Calculated properties

r2SCAN on HSE06 geometries run on rutile SnO2 (space group P4_2/mnm), substitutional In impurity at the Sn site, charge 0, spin 1/2, about Cs symmetry, nucleus: Sn with 6 O at 2.01 to 2.17 Å, 2.17 Å from the atom with the most spin (remark: the isotropic part lacks core polarization) finished: ¹¹⁹Sn isotropic hyperfine parameter = 120 MHz, anisotropic ¹¹⁹Sn hyperfine coupling constant b (A∥ = a + 2b) = 4.74 MHz